| Compound | System | Method | Remark | Reverse activation barrier from the separately adsorbed products [eV] | Energy of the transition state relative to the gas-phase reactant [eV] |
|---|---|---|---|---|---|
| the reaction Si3H8* → SiH3SiH2SiH2* + H* on Ni/Si-terminated NiSi(111) precovered with 8.6 CO per nm² | 1.16 nm² cell | RPBE//rev-vdW-DF2 | the surface itself rearranges; the layer rearranges into a higher form than its reference, and a lower one may exist; the saddle is mainly another motion than the bond's breaking | 1.94 | 1.86 |